{"formula": "gaseous AlH2Br", "xc": "PBE0-D3(BJ)", "Al-Br distance (centre to ligand) [Å]": 2.252, "Al-H distance (centre to ligand) [Å]": 1.574, "intrinsic atomic orbital charge on the central Al [e]": 0.77, "Bader charge on the central Al [e]": 2.24}
{"formula": "reactant complex (RC) for the ligand-exchange reaction NbBr5 + Al(C2H5)3 → Nb(C2H5)Br4 + Al(C2H5)2Br in the gas phase", "case": "2S+1 = 1", "xc": "ωB97X-D3(BJ)", "Al-Br distance (bond that the reaction forms) [Å]": 2.66, "Al-Br Mayer bond order (bond that the reaction forms)": 0.35}
{"formula": "gaseous AlBr3(NH2Me)", "xc": "PBE0-D3(BJ)", "Al-Br distance (centre to ligand) [Å]": 2.273, "Al-N distance (centre to ligand) [Å]": 1.991, "intrinsic atomic orbital charge on the central Al [e]": 0.80, "Bader charge on the central Al [e]": 2.38}
{"formula": "ligand-exchange intermediate for TiBr4(g) + Al(CH3)3(g) → Ti(CH3)Br3(g) + Al(CH3)2Br(g)", "case": "spin singlet, original and newly formed bonds coexisting", "xc": "ωB97X-D3(BJ)", "Al-Br distance (bond that the reaction forms) [Å]": 2.36, "Al-Br Mayer bond order (bond that the reaction forms)": 0.70}
{"formula": "gaseous AlBr2I", "case": "name: dibromoiodoaluminium", "xc": "ωB97X-D3(BJ)", "Al-Br distance (center to ligand) [Å]": 2.223, "Al-I distance [Å]": 2.420, "Br-Al-Br angle [degrees]": 119, "Br-Al-I angle [degrees]": 120}
{"formula": "gaseous AlBr3(py)", "case": "name: tribromo(pyridine)aluminium", "xc": "ωB97X-D3(BJ)", "Al-Br distance (center to ligand) [Å]": 2.270, "Al-N distance [Å]": 1.981, "smallest Br-Al-Br angle [degrees]": 114, "largest Br-Al-Br angle [degrees]": 115, "smallest Br-Al-N angle [degrees]": 102, "largest Br-Al-N angle [degrees]": 105}
{"formula": "post-reactive complex for TaBr5 + Al(CH3)2Cl → TaBr4Cl + Al(CH3)2Br (ligand exchange, gas phase)", "case": "2S+1 = 1", "xc": "ωB97X-D3(BJ)", "Al-Br distance (bond that the reaction forms) [Å]": 2.45, "Al-Br Mayer bond order (bond that the reaction forms)": 0.58}
{"formula": "first-order saddle point on the gas-phase ligand-exchange pathway from BBr3 + AlH3 to BHBr2 + AlH2Br", "case": "spin multiplicity 1, reaction step 2/2", "xc": "ωB97X-D3(BJ)", "Al-Br distance (bond that the reaction forms) [Å]": 2.28, "Al-Br Mayer bond order (bond that the reaction forms)": 1.01}
{"formula": "the product complex of the gas-phase ligand exchange SiBr4 + AlH3 → SiHBr3 + AlH2Br", "case": "singlet", "xc": "ωB97X-D3(BJ)", "Al-Br distance (bond that the reaction forms) [Å]": 2.29, "Al-Br Mayer bond order (bond that the reaction forms)": 1.05}